First-principles data

At the r2SCAN level, GaCaBa in P4/nmm shows a Ba-5d N(E$_{F}$) per eV per Ba atom of 0.83, a Ca-3d N(E$_{F}$) per eV per Ca atom of 0.50, a Ga-4s N(E$_{F}$) per eV per Ga atom of 0.007 and a Ga-4p N(E$_{F}$) per eV per Ga atom of 1.62.

According to r2SCAN, Sn$_{3}$PtY in I4mm has an Y-4d N(E$_{F}$) per eV per Y atom of 0.33, a Pt-5d N(E$_{F}$) per eV per Pt atom of 0.14, a Sn-5s N(E$_{F}$) per eV per Sn atom of 0.057 and a Sn-5p N(E$_{F}$) per eV per Sn atom of 0.17.

At the r2SCAN level, BaZn4Sn12 in Im-3 shows a Ba-5d N(E$_{F}$) per eV per Ba atom of 0.17, a Zn-3d N(E$_{F}$) per eV per Zn atom of 0.014, a Sn-5s N(E$_{F}$) per eV per Sn atom of 0.061 and a Sn-5p N(E$_{F}$) per eV per Sn atom of 0.45.

According to r²SCAN+rVV10, Y$_{6}$GeBi$_{2}$Te$_{3}$ in C2/m has an Y-4d N(E$_{F}$) per eV per Y atom of 0.55, a Ge-4s N(E$_{F}$) per eV per Ge atom of 0.002, a Ge-4p N(E$_{F}$) per eV per Ge atom of 0.067, a Bi-6s N(E$_{F}$) per eV per Bi atom of 0.003, a Bi-6p N(E$_{F}$) per eV per Bi atom of 0.092 and a Te-5s N(E$_{F}$) per eV per Te atom of 0.003.

According to r2SCAN, monoclinic erbium cobalt silicide Er₂CoSi₂ in C2/m, #12 has an Er-5d N(E$_{F}$) per eV per Er atom of 0.49, a Co-3d N(E$_{F}$) per eV per Co atom of 0.55 and a Si-3p N(E$_{F}$) per eV per Si atom of 0.15.

According to r2SCAN, PdAgTe$_{2}$ in Pmma has an Ag-4d N(E$_{F}$) per eV per Ag atom of 0.095, a Pd-4d N(E$_{F}$) per eV per Pd atom of 0.39, a Te-5s N(E$_{F}$) per eV per Te atom of 0.025 and a Te-5p N(E$_{F}$) per eV per Te atom of 0.63.

According to r2SCAN, UCrC2 in Pnma has a U-6d N(E$_{F}$) per eV per U atom of 0.11, a U-5f N(E$_{F}$) per eV per U atom of 1.04, a Cr-3d N(E$_{F}$) per eV per Cr atom of 0.42 and a C-2p N(E$_{F}$) per eV per C atom of 0.043.

According to r2SCAN, CoScSi$_{3}$ in Cmmm has a Sc-3d N(E$_{F}$) per eV per Sc atom of 0.61, a Co-3d N(E$_{F}$) per eV per Co atom of 0.73 and a Si-3p N(E$_{F}$) per eV per Si atom of 0.19.